* Al$_4$PAs$_3$ in R3m: MACE-MPA-0 (machine-learned potential) shear modulus (Hill average) 36.91 GPa, Young's modulus (Hill average) 97.05 GPa, elastic constant C11 145.0 GPa, elastic constant C12 62.79 GPa, elastic constant C13 53.72 GPa, elastic constant C33 154.5 GPa
* Co$_2$Ni$_2$SiGe in P$\bar{6}$m2: PET-OMat-S (machine-learned potential) shear modulus (Hill average) 39.89 GPa, Young's modulus (Hill average) 112.2 GPa, elastic constant C11 288.5 GPa, elastic constant C12 235.8 GPa, elastic constant C13 111.3 GPa, elastic constant C33 324.2 GPa
* AgNbO3 in Fd-3m: PET-MAD-S 1.6+D3(BJ) (machine-learned potential) shear modulus (Hill average) 47.91 GPa, Young's modulus (Hill average) 126.4 GPa, elastic constant C11 169.5 GPa, elastic constant C12 90.40 GPa, elastic constant C44 54.44 GPa, Poisson's ratio (Hill average) 0.320
* dicesium sodium yttrium hexachloride (Cs$_2$NaYCl$_6$) in Fm$\bar{3}$m: DFT (PBEsol) shear modulus (Hill average) 11.73 GPa, Young's modulus (Hill average) 29.76 GPa, elastic constant C11 44.11 GPa, elastic constant C12 10.12 GPa, elastic constant C44 9.11 GPa
* W$_3$Ta$_3$Co$_7$ in R3m: EAM (force field) shear modulus (Hill average) 73.94 GPa, Young's modulus (Hill average) 197.4 GPa, elastic constant C11 328.6 GPa, elastic constant C12 157.6 GPa, elastic constant C13 127.7 GPa, elastic constant C33 310.9 GPa
* zincblende SiGe: GFN1-xTB (tight binding) shear modulus (Hill average) 38.95 GPa, Young's modulus (Hill average) 99.86 GPa, energy relative to the R-3m structure 18.94 meV/atom
* Al6P5As in C222: GFN1-xTB (tight binding) shear modulus (Hill average) 36.25 GPa, Young's modulus (Hill average) 92.66 GPa
* PdNi3Si8 in Cmmm: SevenNet-0 (machine-learned potential) shear modulus (Hill average) 13.02 GPa, Young's modulus (Hill average) 37.88 GPa, Poisson's ratio (Hill average) 0.454, longitudinal speed of sound in a polycrystal 5.585 km/s, transverse speed of sound in a polycrystal 1.615 km/s, elastic Debye temperature 227.2 K
* WMoS$_2$Te$_2$ in P$\bar{6}$m2: PBE+D3(BJ) (remark: doubtful) shear modulus (Hill average) 28.18 GPa, Young's modulus (Hill average) 72.80 GPa, elastic constant C11 136.6 GPa, elastic constant C12 94.61 GPa, elastic constant C13 13.93 GPa, elastic constant C33 71.86 GPa
* CoMgTi4O8 in No. 216: PET-OMat-S (machine-learned potential) shear modulus (Hill average) 60.14 GPa, Young's modulus (Hill average) 158.5 GPa, elastic constant C11 211.3 GPa, elastic constant C12 112.0 GPa, elastic constant C44 68.33 GPa, Poisson's ratio (Hill average) 0.318
* metallic silver (Ag): MACE-MPA-0 (machine-learned potential) shear modulus (Hill average) 26.23 GPa, Young's modulus (Hill average) 71.15 GPa, elastic constant C11 100.4 GPa, elastic constant C12 73.52 GPa, elastic constant C44 40.99 GPa, Poisson's ratio (Hill average) 0.356; vs experiment: shear modulus = 30.3 GPa (fcc), Young's modulus = 83 GPa (polycrystal, annealed, commercial purity), C11 = 124 GPa (fcc, 298 K), C12 = 90.7 GPa (single crystal), C44 = 46 GPa (single crystal, 300 K), Poisson's ratio = 0.37 (fcc, annealed)
* MnFeCoNi$_5$ in Pmmm: SevenNet-0 (machine-learned potential) shear modulus (Hill average) 57.84 GPa, Young's modulus (Hill average) 154.1 GPa, Poisson's ratio (Hill average) 0.332, longitudinal speed of sound in a polycrystal 5.157 km/s, transverse speed of sound in a polycrystal 2.585 km/s, elastic Debye temperature 386.9 K